compound & symmetry & system & functional & remark & ω_max(Γ) [1/cm] \\
\hline
AlGaInN₃ & P3m1 & under an applied pressure of 5 GPa & r2SCAN & without LO-TO splitting & 789 \\